DFT results

HSE06 gives hexagonal Ga3RhSc3Si2(10-10) surface (P-62m) (11.3 Å thick film) (remark: doubtful: it includes the strain energy of another functional's geometry) a surface energy per unit area of 1.42 J/m^2.
r2SCAN predicts that rhombohedral Hg2MgTe4Zn (R3m) has an a of 4.553 angstrom and a c of 44.54 angstrom.
r2SCAN predicts that a (100) film of Ta3V2C5 (about 9 Å thick ({211} on the underlying cubic axes), with Nb for the outermost Ta) has an electronic density of states near the Fermi level (within about 0.2 eV) of 0.341 states/eV per atom.
r2SCAN gives tetragonal Ba2CoCu2O2S2 (I4/mmm) (remark: doubtful) a spin polarization around the Fermi energy of -68.72 %.
r²SCAN+rVV10 gives rhombohedral MgNiO3(0001) surface (R-3) (9.0 Å thick film) a surface energy per unit area of 1.10 J/m^2.
PBEsol predicts that CrTaC2 (P4/mmm) (remark: without LO-TO splitting) has a highest optical phonon frequency at Γ of 674 1/cm.
r2SCAN predicts that tetragonal CaIn2Ni2(100) surface (I4/mmm) (6.5 Å thick film) has an electronic density of states near the Fermi level (within about 0.2 eV) of 0.570 states/eV per atom.
r2SCAN gives orthorhombic Cd3Se4Zn (Amm2) a heat of formation of -0.72 eV per atom.
r2SCAN predicts that monoclinic BiRhSr (P21/m) has a cell volume per atom of 30.1 Å3/atom.
r²SCAN+SOC gives tetragonal B2Nb3(101) surface (P4/mbm) (8.7 Å thick film) (remark: doubtful: it includes the strain energy of another functional's geometry) a surface energy per unit area of 3.45 J/m^2.
LDA predicts that the (100) surface of VO (P4/nmm) (4.2 Å film) has an electronic density of states near the Fermi level (within about 0.2 eV) of 1.063 states/eV per atom.
r2SCAN gives monoclinic NP3Ru2 (Pm) a mean N NN distance of 1.760 angstrom and a mean P NN distance of 1.988 angstrom.
r2SCAN predicts that cadmium substituting for zinc (CdZn) (site 1 of 3) in tetragonal Hg2Te7Zn5 (I-4m2) (1 out of 10) has an a of 4.425 angstrom, a c of 44.17 angstrom, a mean dopant–neighbour distance over the 4 closest atoms of 2.814 angstrom and a volumetric strain based on volume per atom of 1.522 %.
TASK predicts that a 2D form of monoclinic Ga4S3Te (Cm) (1 monolayer) (remark: doubtful) has a VBM depth below vacuum of 5.41 eV.
r2SCAN predicts that substitutional manganese (MnTi) (11-fold site) in omega-titanium (1 out of 36) has an electronic density of states near the Fermi level (within about 0.4 eV) of 1.057 states/eV per atom.
HSEsol predicts that the (100) surface of Cs2PbCl2At2 (I4/mmm) (11.3 Å film) has a calculated minimum vertical band gap of 3.229 eV.
PBEsol predicts that palladium substituting for nickel (PdNi) (next to 12 Ni) in trigonal Al2Cu3Ni3 (P3m1) (8.33% Pd doping) (remark: doubtful: the k-mesh, or the interpolation on it, may be too coarse) has a M_tot per cell of 3.753 μ_B.
r2SCAN predicts that lead substituting for silicon (PbSi) (site 1 of 3) in tetragonal Ba2MgSi4Zn3 (P-4m2) (25% Pb doping) has an electronic density of states near the Fermi level (within about 0.4 eV) of 0.179 states/eV per atom.
vdW-DF2 gives SrCaTe4 (P4/nbm) a C13 of 13.61 GPa, a C33 of 51.90 GPa, a C44 of 14.77 GPa and a VRH Poisson's ratio of 0.280.
BEEF-vdW predicts that a neutral Ru-on-Al antisite in RuCu3Al8 (Pm-3m) (24-atom cell) has an electronic density of states near the Fermi level (within about 0.4 eV) of 0.422 states/eV per atom.
LDA predicts that indium substituting for silver (InAg) in tetragonal AgCu6 (I4/mmm) (1 out of 5) (remark: doubtful: it includes the strain energy of another functional's geometry) has a ΔE_sub of -0.11 eV.
PET-OMAD-S (machine-learned potential) gives neutral antisite palladium on the copper sublattice (PdCu) in triclinic Cu2PdPt8 (P-1) (33 atoms per supercell, pure elements as reference) a defect formation energy of 0.24 eV.
r²SCAN+SOC gives rhombohedral Al3Ca2Rh (R-3m) an electronic density of states near the Fermi level (within about 0.4 eV) of 0.474 states/eV per atom.
r²SCAN+D3(BJ) gives tetragonal Nb5Ru(110) surface (P4/mmm) (9.1 Å thick film) a calculated bandgap of 0.00 eV.
r²SCAN+rVV10 gives monoclinic CrF6InSc(100) surface (C2) (8.7 Å thick film) (remark: doubtful: it includes the strain energy of another functional's geometry) a surface energy per unit area of 0.45 J/m^2.
r²SCAN+D3(BJ) predicts that scandium substituting for titanium (ScTi) in rhombohedral O6Se2Ti (R3) (1 out of 4) has an a of 4.953 angstrom, a mean dopant–neighbour distance over the 6 closest atoms of 2.098 angstrom and a volumetric strain based on volume per atom of 0.629 %.
LDA gives tetragonal Ag3La4Sn(100) surface (I4/mmm) (8.1 Å thick film) an electronic density of states near the Fermi level (within about 0.2 eV) of 1.079 states/eV per atom.
HSE06 predicts that selenium substituting for tellurium (SeTe) (4-fold site) in orthorhombic Cs2Te3 (Immm) (1 out of 21) (remark: doubtful: the cells may differ in a second way, such as a distortion that only some of them made, so their differences needn't come from the stated change) has a calculated largest gap near EF of 1.401 eV and a calculated energy separation between the highest filled and lowest empty states of 1.401 eV.
PBEsol predicts that Mg4La2IrRh (Amm2) has an electronic density of states near the Fermi level (within about 0.2 eV) of 0.667 states/eV per atom, an isotropic shear modulus μ (Hill approximation) of 25.46 GPa, an E_VRH of 67.35 GPa, a VRH Poisson's ratio of 0.323, a longitudinal wave velocity of the polycrystalline aggregate of 3.951 km/s and a transverse wave speed cT in a polycrystalline solid of 2.022 km/s.
r2SCAN gives CsK2Au3C6 (C2/m) a heat of formation of 0.08 eV per atom.
PBEsol predicts that a (010)-oriented surface of monoclinic KMnF4 (potassium tetrafluoromanganate(III)) (P21/c) (7.7 Å thick film) has a largest single-site spin moment (m_max) of 3.289 μ_B.
N12 gives rhombohedral LaRhSr2(11-20) surface (R3m) (10.4 Å thick film) (remark: doubtful: it includes the strain energy of another functional's geometry) a surface energy per unit area of 0.56 J/m^2.